RbSbO3 in Pn-3
functional: derived from HSE06, and from the study of self-trapping (r²SCAN+rVV10, with the carrier's self-interaction removed)
calculated band gap minus the self-trapped hole level depth: 1.60 eV

MgZn2-type HfAl2(11-22) surface
functional: r²SCAN
work function φ: 4.12 eV

CdI2-type SnSe2, V_Se^× center, Se-rich growth conditions
functional: r²SCAN+rVV10
energy of formation: 1.82 eV

CsNdS2 in P6_3/mmc
functional: r²SCAN
density: 4.51 g/cm³

ZnScGaO4 in P2/m
functional: HSE06 with spin-orbit coupling where it matters, at 300 K
electron density-of-states effective mass (HSE06): 0.37 m_0

Zr2TlB3 in P-3m1
functional: r²SCAN
density: 8.45 g/cm³
energy relative to competing phases: 64 meV/atom
E_coh: 6.11 eV per atom
density of states at the Fermi level: 0.32 per eV per atom

YPd4HgCd in Cmmm, (010) surface
functional: r²SCAN
work function φ: 4.21 eV

ScAsTe in P4/nmm, (001) surface
functional: r²SCAN
γ_surf: 0.16 J/m^2